First-principles data

We ran r2SCAN+rVV10 on r2SCAN geometries on one impact of a neutral 35 eV Ar atom on Br-passivated 2×1 Si(100) surface with each dimer atom capped by a single Br (at normal incidence, aiming point 0.1 Å from the highest-lying atom (Br), impact line 0.10 Å from Br 2.1 Å higher than the top and 0.70 Å from Si at the top, slab temperature 0 K, at the maximum of the force on the projectile) (remark: not checked against measurements; one trajectory, not a mean) and found that its potential energy referenced to the undisturbed surface and a distant projectile is 24.41 eV.
When one impact of a neutral 25 eV Ar atom on α-quartz SiO₂(0001) with 9.7 geminal silanols per nm² and an OH-for-F exchange density of 9.7 nm⁻² (normal incidence aimed 1.19 Å from F and 1.39 Å from Si, the first 1.3 Å above the top and the second at the top, slab at 0 K, at F_max on the projectile) is calculated with r²SCAN (remark: not checked against measurements; one trajectory, not a mean), the potential energy referenced to the undisturbed surface and a distant projectile is 5.09 eV.